SevenNet-0 (machine-learned potential) run on Pd₇GaAs₂ (I4/mmm, tetragonal), Si substituting for Ga, on 1 of 5 sublattice sites finished: substitution energy = 0.36 eV
DFT (PBEsol) run on Al₄In₃GaN₈ (Cm, monoclinic) (remark: doubtful: it relaxed to a cell whose proportions differ from the given one's by over 8%) finished: formation energy = -0.75 eV/atom
r2SCAN meta-GGA run on V₄MnAl (P4/mmm, tetragonal) finished: theoretical band gap = 0.00 eV
HSE06 hybrid DFT run on gallium orthoarsenate (GaAsO₄) (C222₁, orthorhombic), (110) surface plane, 5.0 Å thick film finished: theoretical smallest direct gap = 5.580 eV